crystal; case; method; remark; result
one substitutional sulfur atom on the molybdenum sublattice 1.2 Å below the hexagonal MoSi2(10-11) surface terminated by silicon; optimized geometry has S off its nominal site; BEEF-vdW on rescaled rev-vdW-DF2 geometries; the same calculation in rev-vdW-DF2 missed its lab check on pure metals; "ΔE for host + H2S(g) → host with S replacing one Mo + H2(g) + Mo(s) 0.86 eV; impurity segregation energy, E(this site) − E(same site type 4.6 Å deep) -3.36 eV"
one Nb atom filling a monovacancy 2.2 Å beneath the Rh(111) surface; -; r2SCAN+rVV10 on rescaled rev-vdW-DF2 geometries; "the same calculation in rev-vdW-DF2 missed its lab check on pure metals; the slab may have a lower magnetic state"; "E_sub (Nb replacing Rh, solid Nb and Rh as references) -2.59 eV; impurity segregation energy, E(this site) − E(same site type 4.3 Å deep) -0.60 eV"
N-terminated (10-11) surface of epsilon-phase TaN containing one Hf-on-Ta point defect at a depth of 3.3 Å; -; rev-vdW-DF2; this method missed its lab check on pure metals; E_sub (Hf replacing Ta, solid Hf and Ta as references) -0.67 eV
Sn in place of one Ti atom 0.4 Å below the Si/Ti-terminated TiSi(210) surface; axes b < c < a, Sn relaxes off the site; rev-vdW-DF2; this method missed its lab check on pure metals; "E_f(Sn_Ti) with μ_Sn from solid α-Sn and μ_Ti from solid Ti 1.76 eV; impurity segregation energy, E(this site) − E(same site type 5.1 Å deep) -2.80 eV"
substitutional Ni on the Si site 4.6 Å below the Si/Ti-terminated C54-TiSi2(131) surface; crystal axes a, b, c in order of increasing length; r2SCAN+rVV10 on rescaled rev-vdW-DF2 geometries; the same calculation in rev-vdW-DF2 missed its lab check on pure metals; energy of substituting an atom from ferromagnetic solid nickel for silicon, with the removed atom going to solid silicon 1.25 eV
CoSi2(110) slab with one Mg atom substituted at the Co site 1.9 Å below its Co/Si-terminated surface; optimized geometry has Mg off its nominal site; rev-vdW-DF2; "this method missed its lab check on pure metals; a host atom moved far off its site; metastable, as the impurity lies over 1 eV lower away from the site"; "Mg_Co defect formation energy (μ_Mg from solid Mg, μ_Co from ferromagnetic bulk Co) 2.07 eV; impurity segregation energy, E(this site) − E(same site type 3.8 Å deep) -1.11 eV"
Ru_Al antisite 4.2 Å below the Al/Ru-terminated RuAl(110) surface; -; RPBE on rescaled rev-vdW-DF2 geometries; "the same calculation in rev-vdW-DF2 missed its lab check on pure metals; magnetic, but relaxed without spin"; E_sub (Ru replacing Al, solid Ru and Al as references) 2.11 eV
S in place of one Al atom 2.9 Å below the Al-terminated NiAl(100) surface; -; RPBE on rescaled rev-vdW-DF2 geometries; "the same calculation in rev-vdW-DF2 missed its lab check on pure metals; the clean slab may be magnetic; run without spin, though it may be magnetic"; ΔE for host + H2S(g) → host with S replacing one Al + H2(g) + Al(s) 2.37 eV